First-principles data

CdInGaTe2S2 [P1] | PET-MAD-S 1.6 (machine-learned potential) | volume: 29 Å³ per atom